Intact adsorbed AlMeCl2 on silicon (100) surface (2×1) whose dimers each carry one hydrogen atom and one OH group, with all the groups on the same side of the row (at a coverage of 0.85/nm²) was studied in r²SCAN on r²SCAN+rVV10 geometries (remark: the surface is metastable, as it has a lower form), where its shift of the vacuum level by the adsorbate (relative to the adsorbate-free surface) equals 0.51 eV.
the surface step H2O* + F* → HF* + OH* on an Mo(321) slab carrying 10.8 preadsorbed F atoms per nm² (periodic surface cell of 1.11 square nanometres) was studied in harmonic transition-state theory on r²SCAN+rVV10//rev-vdW-DF2 (remark: the same calculation in rev-vdW-DF2 missed its lab check on clean surfaces' barriers), where its log10 of the forward rate constant in s⁻¹ (200 °C, per site at unit coverages) equals 8.3, its log10 of the forward rate constant in s⁻¹ (300 °C, per site at unit coverages) equals 8.8, its log10 of the forward rate constant in s⁻¹ (400 °C, per site at unit coverages) equals 9.2 and its log10 of the backward rate constant in s⁻¹ (300 °C, per site at unit coverages) equals 8.4.
Within r²SCAN with semicore states, an O atom (bonded to 2 Ga and 1 Zn at 1.88 to 2.01 Å) in amorphous In-Ga-Zn oxide (In:Ga:Zn = 1:2:1) (defect-free, quenched sample 8) (remark: such values missed their lab check; a learned potential made the glass) is found to have a quadrupole coupling C_Q of ¹⁷O of 4.91 MHz.
A Ga atom (with a share of the trapped electrons; neighbours O at 1.90, 1.90, 2.08 and 2.12 Å; nearest metal Zn at 2.85 Å; 1.8 Å from the defect) at an O vacancy (charge 0; the missing O was bonded to 1 Ga and 3 Zn; nearest metals Zn at 1.6 Å, Zn at 1.7 Å, Ga at 1.8 Å, Zn at 2.3 Å and Zn at 3.5 Å) in a-Ga-Zn-O (cation ratio Ga:Zn = 1:2) was studied in r²SCAN (remark: not checked against measurements; a learned potential made the glass; with the core hole its sign may differ), where its initial-state Ga 1s binding-energy shift (relative to its element's mean in the defect-free film) equals 0.70 eV and its initial-state Ga 1s binding-energy shift (relative to the same atom without the defect) equals 0.26 eV.
An O atom (neighbours Ga at 1.89 Å (which has 4 O), Ga at 1.91 Å (5 O), Ga at 1.98 Å (5 O), Zn at 2.12 Å (4 O); 3.74 Å from the defect) at an O vacancy (charge +2; the missing O was bonded to 2 Ga and 1 Zn; nearest metals Zn at 2.2 Å, Ga at 2.9 Å, Ga at 3.4 Å, Ga at 3.4 Å and Zn at 3.4 Å) in a-Ga-Zn-O (cation ratio Ga:Zn = 2:1) was studied in HSE06 ΔSCF on r²SCAN geometries (remark: not checked against measurements; a learned potential made the glass; includes a lasting rearrangement of the glass; without the cell's charged background, about 0.2 eV higher per unit of positive charge), where its core-level O 1s binding-energy shift (relative to its element's mean in the defect-free film) equals -0.01 eV.
Within ωB97M-V/SMD//B3LYP-D4, Si–O bond scission in Si(OSiH3)F2-OSiH3, a molecular model of SiO2, via acidic hydrolysis with H3O⁺ in water (2 additional explicit H₂O, etchant at 1 mol L⁻¹, associative reaction path) (remark: this method missed its lab check; probably too high, as the hydronium must stay beside the bond) is found to have an electronic energy of the third transition state relative to the separated reactants (Si-O breaks and H transfer) of 26.3 kJ/mol and an electronic energy of the product complex relative to the separated reactants of -8.9 kJ/mol.
Re on Ta's site at the 1/2⟨111⟩ 71° mixed dislocation in Ta (Im-3m) (Burgers vector 1/2⟨111⟩, line along ⟨111⟩, glide plane (110), one defect per 8.5 Å of line) was studied in RPBE on PBEsol geometries (remark: the same calculation in r2SCAN missed its lab check), where its binding energy to the dislocation (positive if they attract) equals 0.10 eV.
Ca on Al's site next to Ti on Al's site in wurtzite AlN (P63mc) (charge +1, spin 1/2, about C1 symmetry, nucleus: Al with 4 N at 1.85 to 1.90 Å, 1.9 Å from the atom with the most spin, the lower in isotropic coupling's size of 2 such) was studied in HSE (remark: the isotropic part lacks core polarization), where its isotropic ²⁷Al hyperfine coupling a equals -27.2 MHz and its axial ²⁷Al hyperfine coupling b (A∥ = a + 2b) equals 0.80 MHz.
*HCOOH → *COOH + *H on CH2CHCH2*-precovered Rh(211), 2.8 CH2CHCH2* nm⁻² (periodic surface cell of 1.07 square nanometres) was studied in harmonic transition-state theory on RPBE//rev-vdW-DF2 (remark: the layer rearranges into a higher form than its reference, and a lower one may exist; any barrier to entering the layer is left out), where its log10 of the reaction probability per collision from the gas (300 °C, if the layer doesn't block it) equals -10.5.
interstitial H in amorphous In-Si oxide (In:Si = 5:1) (mean over sites) was studied in r²SCAN (remark: a learned potential made the glass; not checked against measurements), where its lowest single-hop barrier (charge +1, the proton moves to another O) equals 0.67 eV.
a shorted capacitor of polar (Pca21) Hf0.5Zr0.5O2 (001) between N-ended TiN(111) electrodes (8 cation planes thick, ordered alloy, rock-salt TiN strained to fit the film, abrupt single-domain model, polarization counted from cubic fluorite, with 1/2 O added for each outermost cation at its top interface, polarized away from the top interface) was studied in r²SCAN+rVV10 (remark: not checked against measurements; an electrode reconstructed), where its out-of-plane polarization in the film's middle as a share of the bulk's equals 119 %.
An H atom (neighbours In at 1.88 Å (which has 4 O), In at 1.98 Å (5 O); nearest O at 2.46 and 2.53 Å) at interstitial H (charge -1; as H on metal; nearest metals In at 1.9 Å, In at 2.0 Å, In at 2.6 Å, In at 3.2 Å and In at 3.5 Å) in a-In-Zn-O (cation ratio In:Zn = 1:1) was studied in LAK on r²SCAN geometries (remark: such values missed their lab check, which had only other elements; a learned potential made the glass; usually not the lowest form at this charge), where its quadrupole coupling C_Q of ²H equals 0.038 MHz and its field-gradient asymmetry η equals 0.59.
Substitutional Ir on the Ti site (IrTi) in rutile TiO2 (charge +2, spin 3/2, about D2h symmetry) was studied in r²SCAN on HSE06 geometries, where its net spin on all the Ir atoms equals 1.47 electrons, its net spin on all the O atoms equals 1.50 electrons and its net spin on all the Ti atoms equals 0.03 electrons.
Within optB88-vdW//rev-vdW-DF2, H2* on Al/Ni-terminated NiAl(110) precovered with 7.5 I*/nm² (periodic surface cell of 0.94 square nanometres) (remark: a rough estimate, and no saddle) is found to have an energy to press the molecule through the layer, relative to the gas of 0.77 eV.
A pair made of an interstitial Li atom and substitutional Ti on the Hf site (Li_i–Ti_Hf) in monoclinic HfO2 (total spin moment of 0 μB in the +1 charge state and 1 μB in the 0 charge state) was studied in DD-r²SCAN (remark: such values missed their lab check), where its emission width at 0 K (electron capture at charge +1) equals 0.57 eV.
the bimolecular oxidative-addition reaction between Ru(CH2CHCH2)2(g) and HCl(g) producing RuH(CH2CHCH2)2Cl(g) was studied in ωB97X-D3(BJ), where its Hirshfeld charge on the Ru in the first reactant equals 0.36 e, its Cl-H distance (reacting bond in the second reactant) equals 1.28 Å, its Cl-H Mayer bond order (reacting bond in the second reactant) equals 0.99 and its Hirshfeld charge on the Cl in the second reactant equals -0.13 e.
the reaction Zr(CH3)* + H* → Zr* + CH4* on Si-terminated ZrSi2(021) (axes c < a < b) was studied in harmonic transition-state theory on optB88-vdW//rev-vdW-DF2 (remark: the same calculation in rev-vdW-DF2 missed its lab check on barriers; only an estimate, as no saddle converged), where its log10 of the forward rate constant in s⁻¹ (200 °C, per site at unit coverages) equals 1.4, its log10 of the forward rate constant in s⁻¹ (300 °C, per site at unit coverages) equals 3.3, its log10 of the forward rate constant in s⁻¹ (400 °C, per site at unit coverages) equals 4.6 and its log10 of the backward rate constant in s⁻¹ (300 °C, per site at unit coverages) equals 5.6.
A pair made of substitutional Sn on the Ga site and substitutional In on the Ga site (SnGa–InGa) in GaN (charge +1, atom: N with 2 Ga at 1.94 to 1.95 Å, 1 Sn at 2.04 Å and 1 In at 2.13 Å, 2.0 Å from the defect) was studied in r²SCAN ΔSCF (remark: such values missed their lab check), where its core-level N 1s binding-energy shift (relative to the perfect crystal) equals 0.57 eV, its initial-state part of the N 1s shift (relative to the perfect crystal) equals 0.67 eV and its final-state (screening) part of the N 1s shift (relative to the perfect crystal) equals -0.10 eV.
Within RPBE//r²SCAN+rVV10, the reaction O-Zr(NEtMe)3* + H → O-Zr(NEtMe)2(NMeCHMe)* + H2 (hydrogen abstraction by a radical; following O-H* + Zr(NEtMe)4 → O-Zr(NEtMe)3* + HNEtMe; the grafted Zr is bonded to one O and one OH of the surface) on α-cristobalite SiO2(101) surface with 4.9 single silanol groups/nm² (computational cell spanning 1.63 nm^2) (remark: not checked against measurements; the saddle may be that of another motion) is found to have an activation barrier (from the adsorbed state) of 0.03 eV, a transition-state energy (relative to the separated reactants) of 0.01 eV, a reverse barrier (from the adsorbed products) of 0.95 eV and an overall barrier (largest rise from any state to a later one, desorption included) of 0.03 eV.
An O atom (bonded to 4 Zn; 3.55 Å from the defect) at an O vacancy (charge +2; the missing O was bonded to 1 In and 3 Zn; nearest metals Zn at 2.4 Å, Zn at 2.5 Å, Zn at 2.7 Å, Zn at 3.1 Å and In at 3.1 Å) in amorphous In-Zn oxide (In:Zn = 1:5) was studied in LAK on r²SCAN geometries (remark: such values missed their lab check; a learned potential made the glass; includes a lasting rearrangement of the glass), where its quadrupole coupling C_Q of ¹⁷O equals 1.58 MHz.
two adjacent substitutional Cl atoms on S sites within the same S layer of suspended single-layer 2H-MoS2 was studied in r²SCAN+rVV10 (remark: such values missed their lab check), where its transition level above valence band (0/-1) equals 2.08 eV, its transition level below conduction band (0/-1) equals -0.31 eV and its transition level relative to the vacuum level (0/-1) equals -4.08 eV.
An interstitial Mn atom (Mn_i) in cubic BAs (F-43m, #216) was studied in r²SCAN with HSE06 band edges (remark: a lower state may be missing; less sure for a partly filled d or f shell; a charge may not be stable), where its transition level above valence band (+2/+1) equals 0.19 eV and its transition level below conduction band (+2/+1) equals 1.64 eV.
Substitutional B on the Si site (BSi) in HfSiO4 (I4_1/amd, #141) (total spin moment of 1 μB in the 0 charge state and 0 μB in the -1 charge state) was studied in HSE, where its mass-weighted displacement ΔQ between the charge states (0/-1) equals 3.18 amu^½ Å and its largest displacement of an atom between the charge states (0/-1) equals 0.20 Å.
Within harmonic transition-state theory on RPBE//rev-vdW-DF2, the Si2H6* → 2 SiH3* reaction on silicon-terminated tetragonal MoSi2(112) precovered with 6.5 bromine atoms per nm² (periodic surface cell of 1.24 square nanometres) (remark: the layer has a lower arrangement that the search missed; the surface itself rearranges; DFT didn't follow the whole path) is found to have a log10 of the reaction probability per collision from the gas (300 °C, if the layer doesn't block it) of -32.1.
Within PW6B95-D3(BJ)//ωB97X-D3(BJ), the product adduct in the gas-phase ligand-exchange reaction of Zr(CH3)F3 with Al(CH3)3 to give Zr(CH3)2F2 and Al(CH3)2F (spin multiplicity 1) (remark: not checked against measurements) is found to have an enthalpy at 298 K relative to the separated reactants of -121.2 kJ/mol.
Ru (Fm-3m, #225) (relaxed [111] tensile loading at a fixed hydrostatic pressure of −2 GPa, stress and strain measured from equilibrium at that pressure) was studied in r²SCAN (remark: past the first instability in r2SCAN), where its distance between the Ru-Ru neighbours that the load stretches most (at 20% tensile strain) equals 3.029 Å and its distance between the Ru-Ru neighbours that the load stretches most (at 22.5% tensile strain) equals 3.075 Å.
A pair made of substitutional Na on the Zn site and substitutional Al on the Zn site (NaZn–AlZn) in zinc blende ZnS (F-43m, #216) (charge 0, Cs symmetry, atom: the defect's Al, with 4 S as neighbours) was studied in r²SCAN (remark: the defect has a further local mode, which wasn't calculated), where its on-site force constant (stiffest axis, with all other atoms held) equals 14.4 eV/Å², its on-site force constant (middle axis, with all other atoms held) equals 12.3 eV/Å² and its on-site force constant (softest axis, with all other atoms held) equals 11.7 eV/Å².
Within r²SCAN ΔSCF on r²SCAN+rVV10 geometries, a surface Zr atom (bonded to 6 O, and to O of the adsorbate; 1.4 Å below the adsorbate-free surface's top heavy atom; one of 3 alike) beside intact adsorbed dicobalt hexacarbonyl tert-butylacetylene on clean (-111) face of ZrO2 in the monoclinic phase (at a coverage of 0.75/nm²) (remark: its lab check passed, but had no case like this; at best metastable, as a reacted form is lower; less sure, as electrons probably drifted into a level that the hole pulls down; less sure for a transition metal in a compound) is found to have a core-level Zr 3d5/2 binding-energy shift (relative to the substrate's own line) of 0.05 eV and a final-state (screening) part of the Zr 3d5/2 shift (relative to the substrate's own line) of 0.00 eV.
the reaction IrCp(CO)2* + O* → Ir(CO)2* + cyclo[CH(O)CHCHCHCH]* on Ir(100) was studied in harmonic transition-state theory on RPBE//rev-vdW-DF2 (remark: a much lower path may exist), where its log10 of the backward rate constant in s⁻¹ (300 °C, per site at unit coverages) equals 0.7.
the gas-phase dissociative ionization e⁻ + Ru(CO)2(tBu-dad) → Ru(CO)2 + tBu-dad⁺ + 2 e⁻ (tBu-dad: 1,4-di-tert-butyl-1,4-diazabutadiene) was studied in B2GP-PLYP-D3(BJ)//ωB97X-D3(BJ) (remark: not checked against measurements; a ground state's spin is unsure), where its thermochemical threshold energy at 0 K equals 11.14 eV.
An O atom (bonded to 4 In; 2.60 Å from the defect) at interstitial H (charge -1; as H on metal; nearest metals In at 1.9 Å, In at 1.9 Å, In at 2.4 Å, In at 3.1 Å and In at 3.2 Å) in a-In-Ga-O (cation ratio In:Ga = 3:1) was studied in r²SCAN (remark: not checked against measurements; a learned potential made the glass; usually not the lowest form at this charge; without the cell's charged background, about 0.2 eV higher per unit of positive charge; with the core hole its sign may differ), where its initial-state O 1s binding-energy shift (relative to its element's mean in the defect-free film) equals -0.32 eV and its initial-state O 1s binding-energy shift (relative to the same atom without the defect) equals -0.15 eV.
Vacancy-mediated migration of vanadium in Ta2C (P-3m1, #164) (Ta-site substitutional–vacancy pair, vacancy also on the Ta site) was studied in PBEsol on r²SCAN geometries (remark: not checked against measurements; activation energies built on it missed their lab check), where its migration barrier (within the (001) plane) equals 3.26 eV, its upper bound on the migration barrier (in all three dimensions) equals 4.69 eV and its top of the highest hop in which the guest moves (above the lowest guest-vacancy pair) equals 3.23 eV.